DFT results

4H-SiC:O (P63mc, [O] = 1.3×10²¹ cm⁻³, 2.78% of Si sites), periodic array of neutral dopants, site beside 4 C (hexagonal), at the undoped r2SCAN lattice, lowest competing form, moved to the site beside 4 C (quasi-cubic), site symmetry m
functional: DFT (r2SCAN)
remark: not checked against measurements
energy relative to the preferred form with site symmetry m: 0.00 eV
mean nearest-neighbor distance of O: 1.999 Å
shortest nearest-neighbor distance of O: 1.546 Å
longest nearest-neighbor distance of O: 2.450 Å
displacement of O from the lattice site: 0.46 Å
magnetic moment per dopant: 2 μB